Computed values

Q: What does r2SCAN+D4 give for CaGa2SiPN3 (space group Cm) (remark: doubtful: it includes the strain energy of another functional's geometry)?
A: The energy of mixing from CaGa2SiN4 and CaGa2SiP4 in the I-42m structure is 107.8 meV/atom.